Computed values

When AlNO4 [P21] is calculated with MACE-MPA-0 (machine-learned potential), the lowest ω_opt(Γ) (< 0 if imaginary) is 55.60 cm^-1.
When Br4 S3 Se1 Zn4 [P1, No. 1] is calculated with r²SCAN+D3(BJ), the lowest ω_opt(Γ) (< 0 if imaginary) is 40.92 cm^-1, the ⟨ε∞⟩ is 4.820 and the long-wavelength refractive index n∞ averaged over polarisation directions is 2.195.
We ran DFT-LDA on Al2Se5 [C2/m] and found that its lowest ω_opt(Γ) (< 0 if imaginary) is 53.69 cm^-1.
We ran SevenNet-l3i5 (machine-learned potential) on K6 O2 Te1 [P-31m, No. 162] (lattice fixed to that of K6O2Se) and found that its lowest ω_opt(Γ) (< 0 if imaginary) is 25.16 cm^-1.
When Al1 Ga4 P6 Tl1 [P3m1, No. 156] is calculated with GFN1-xTB (tight binding), the lowest ω_opt(Γ) (< 0 if imaginary) is 29.97 cm^-1.
We ran GGA-PBEsol on CsKLi2ZrSe4 [P2] (-2% uniaxial strain along [100]) and found that its lowest ω_opt(Γ) (< 0 if imaginary) is 28.75 cm^-1, its ⟨ε∞⟩ is 4.275 and its long-wavelength refractive index n∞ averaged over polarisation directions is 2.068.
When infinite-layer SrCuO2 [P4/mmm, No. 123] (uniaxial [100] strain of +1.5%) is calculated with PET-OMAD-S (machine-learned potential), the lowest ω_opt(Γ) (< 0 if imaginary) is 142.3 cm^-1.
When Cu1 In1 S3 Sr1 [Cmcm, No. 63] is calculated with GGA-PBEsol, the lowest ω_opt(Γ) (< 0 if imaginary) is 42.18 cm^-1.
When Ag2 Ca3 Ga1 [P4/mmm, No. 123] is calculated with r2SCAN meta-GGA, the lowest ω_opt(Γ) (< 0 if imaginary) is 64.54 cm^-1.
When Au1 Hf1 Pt1 Rh1 [Pmmm, No. 47] is calculated with r2SCAN meta-GGA, the lowest ω_opt(Γ) (< 0 if imaginary) is 97.12 cm^-1.
We ran MACE-MPA-0 (machine-learned potential) on C4 Nb1 Si3 [P3m1, No. 156] and found that its lowest ω_opt(Γ) (< 0 if imaginary) is 97.18 cm^-1.
When As3 Bi1 Cd2 Pb2 [C2, No. 5] (lattice fixed to that of Cd2Sn2BiAs3) is calculated with GGA-PBEsol, the lowest ω_opt(Γ) (< 0 if imaginary) is 18.63 cm^-1.